{"compound": "In2AsP", "space_group": "P-4m2, no. 115", "system": "under biaxial strain of -2.4% in the (001) plane", "method": "PBEsol", "lowest zone-centre optic mode frequency (negative when imaginary) [cm-1]": 52.00}
{"compound": "MnFe3", "space_group": "Pmm2, no. 25", "method": "r2SCAN", "ΔE_f [eV per atom]": 0.59}
{"compound": "BaCd2S3", "space_group": "Cmmm, no. 65", "system": "at 1 gigapascals", "method": "PBEsol", "lattice parameter a [angstrom]": 5.182, "b-axis lattice constant [angstrom]": 15.09, "unit-cell parameter c [angstrom]": 4.059, "crystal density [g/cm3]": 4.798, "mean nearest-neighbor separation [angstrom]": 2.625, "distance from barium to the closest atom in its first coordination shell [angstrom]": 3.229}
{"compound": "Mg2SnSiN4", "space_group": "I-4, no. 82", "system": "under biaxial strain of -3% in the (001) plane", "method": "SevenNet-l3i5 (machine-learned potential)", "E_strained − E_unstrained [meV/atom]": 12.34, "mean in-plane stress σ_∥ (positive = tensile) [GPa]": -5.477}